Calculated properties

| Crystal | System | Method | Remark | Result |
|---|---|---|---|---|
| 2H-phase MoTe$_{2}$ (P63/mmc) with 2.08% Sb-for-Te substitution (dopant concentration 5.4×10²⁰ cm⁻³) | bulk layered structure, periodically repeated neutral impurities, r2SCAN+rVV10 lattice of the pure host, spin-orbit coupling not included | HSE06 on r2SCAN+rVV10 geometries | not checked against measurements | height of the K conduction valley above the conduction band minimum, undoped host 0.176 eV; change on doping in the energy of the conduction valley at K relative to the band edge 0.001 eV; depth of the K hole valley below the top of the valence band in the undoped host 0.052 eV; Δ(E$_{VBM}$ − E_K) of the valence valley at K on doping 0.053 eV |
| 2H polytype of MoS$_{2}$ (P63/mmc) with antimony replacing 6.25% of the sulfur (2.3×10²¹ dopant atoms per cm³) | bulk layered structure, periodically repeated neutral impurities, r2SCAN+rVV10 lattice of the pure host, spin-orbit coupling not included | r2SCAN on r2SCAN+rVV10 geometries | not checked against measurements; its carriers are neither clearly free nor bound | height of the K conduction valley above the conduction band minimum, undoped host 0.064 eV |
| 2H-phase MoTe$_{2}$ (P63/mmc) with 4.17% Ta-for-Mo substitution (dopant concentration 5.4×10²⁰ cm⁻³) | bulk layered structure, periodically repeated neutral impurities, r2SCAN+rVV10 lattice of the pure host, spin-orbit coupling not included | LAK on r2SCAN+rVV10 geometries | not checked against measurements | height of the K conduction valley above the conduction band minimum, undoped host 0.172 eV; change on doping in the energy of the conduction valley at K relative to the band edge 0.012 eV; depth of the K hole valley below the top of the valence band in the undoped host 0.025 eV; Δ(E$_{VBM}$ − E_K) of the valence valley at K on doping -0.029 eV |
| 2H-phase MoS$_{2}$ (P63/mmc) with 2.08% Br-for-S substitution (dopant concentration 7.7×10²⁰ cm⁻³) | bulk layered host, neutral dopants in periodic supercell geometry, lattice held at undoped r2SCAN+rVV10 values, site sym. 3m, w/o SOC | r2SCAN on r2SCAN+rVV10 geometries | not checked against measurements; another form is close in energy, and other methods may prefer it; its carriers are neither clearly free nor bound | height of the K conduction valley above the conduction band minimum, undoped host 0.064 eV; change on doping in the energy of the conduction valley at K relative to the band edge 0.093 eV |
| 2H polytype of MoTe$_{2}$ (P63/mmc) with iodine replacing 6.25% of the tellurium (1.6×10²¹ dopant atoms per cm³) | bulk layered host, neutral dopants in periodic supercell geometry, lattice held at undoped r2SCAN+rVV10 values, site sym. 3m, w/o SOC | TASK on r2SCAN+rVV10 geometries | not checked against measurements; another form is close in energy, and other methods may prefer it; its carriers are neither clearly free nor bound | height of the K conduction valley above the conduction band minimum, undoped host 0.027 eV; depth of the K hole valley below the top of the valence band in the undoped host 0.038 eV; Δ(E$_{VBM}$ − E_K) of the valence valley at K on doping -0.145 eV |